Compound  Symmetry  Case  Method  Remark  ΔEf [eV/atom]  expt.
Cd₄HgMgS₃Se₃  Cm, no. 8  -  GGA-PBEsol  -  -0.6  -
PtSeTe  P3m1, no. 156  2D sheet, 1-layer  r²SCAN  doubtful: it includes the strain energy of another functional's geometry  -0.4  -
Cd₃SeTe₂  Cm, no. 8  -  r²SCAN  -  -0.6  -
2H-tantalum disulfide  -  2D sheet, 1-layer  PET-OMAD-S (machine-learned potential)  doubtful: it includes the strain energy of another functional's geometry  -1.1  -
Al₃AsNP  Imm2, no. 44  -  r²SCAN  -  -0.7  -
GaAl3PAs3  Amm2  -  GGA-PBE  -  -0.5  -
NiCdSb4  P21/c  -  PET-OMat-S (machine-learned potential)  -  0.0  -
LaGdO2S  P3m1  -  SevenNet-0 (machine-learned potential)  -  -3.2  -
Al₃GaO₁₂Zn₆  Pm, no. 6  -  GGA-PBE  -  -1.9  -
tin disulfide  Fd3̄m, no. 227  -  LAK  doubtful: it includes the strain energy of another functional's geometry  -0.5  SnS2 (P-3m1): formation enthalpy = -36.7 kcal/mol (298 K)
Pt₄S₃Se₄Te  Pm, no. 6  2D sheet, 1-layer  MACE-MPA-0 (machine-learned potential)  doubtful: it includes the strain energy of another functional's geometry  -0.3  -
BeF₆Zn₂  C222, no. 21  -  GGA-PBEsol  -  -2.5  -
Hf₃Se₈Zr  -  2D sheet  GGA-PBE  -  -1.3  -
WMoS2Te2  Cm  -  LDA  doubtful: it includes the strain energy of another functional's geometry  -0.6  -
CsRbRe2N4F4  C2  -  GGA-PBEsol  -  -1.1  -
GeI₂LaY  R3m, no. 160  -  PET-OMAD-S+D3(BJ) (machine-learned potential)  -  -1.4  -
InGaSe2  R3m  sheet, 1 layer  r²SCAN+rVV10  doubtful: it includes the strain energy of another functional's geometry  -0.6  -
MgInAlO4  R3m  -  MACE-MPA-0 (machine-learned potential)  -  -2.5  -
P₄Ta  P4/mmm, no. 123  -  GGA-PBE  doubtful: it includes the strain energy of another functional's geometry  -0.2  -
GeTe  Ibam  sheet, 1 layer  PET-OMat-S (machine-learned potential)  doubtful: it includes the strain energy of another functional's geometry  0.0  -
lanthanum nickel borocarbide  I4/mmm, no. 139  -  MACE-MPA-0 (machine-learned potential)  -  -0.5  -
Hf₂O₈TiZr  P2/m, no. 10  -  GGA-PBEsol  -  -3.4  -
CN₅Nb₃Ta₃  P4mm, no. 99  -  PET-OMat-S (machine-learned potential)  -  -0.9  -
HfO₆SnZn₂  R3, no. 146  -  GGA-PBEsol  -  -2.2  -